We ran DFT-HSE06 on Al on Si's site next to C on O's site in alpha-quartz SiO2 in P3221 and found that its binding energy for (Al_Si–C_O)^{+1} from Al_Si^{-1} + C_O^{+2} (energy released on pairing) is 2.97 eV. When a complex of a nitrogen substitutional on oxygen and a hafnium substitutional on aluminum (NO–HfAl) in rhombohedral perovskite lanthanum aluminium oxide is calculated with DFT-HSE06 (remark: Hf_Al–N_O(+5) is lower with its parts further apart; Hf_Al–N_O(+5) may not be converged), the binding energy for Fermi energy at the valence band edge (energy released on pairing) is -0.89 eV. We ran DFT-HSE06 on a complex of an oxygen vacancy defect and a silicon substitutional on aluminum (VO–SiAl) in θ-aluminum(III) oxide (remark: some electrons of Si_Al–v_O(-4) may be the host's own; Si_Al–v_O(-4) may not be converged) and found that its binding energy for (Si_Al–Vac_O)^{-4} from Si_Al^{-1} + Vac_O^{-1} + 2 e⁻ (energy released on pairing) is 1.47 eV. We ran PBE0 on a complex of a native oxygen interstitial and a niobium substitutional on hafnium (O_i–Nb_Hf) in monoclinic hafnium(IV) oxide and found that its binding energy for (Nb_Hf–O_i)^{-1} from Nb_Hf^{+1} + O_i^{-2} (energy released on pairing) is 0.67 eV and its binding energy for (Nb_Hf–O_i)^{-2} from Nb_Hf^{0} + O_i^{-2} (energy released on pairing) is 0.19 eV.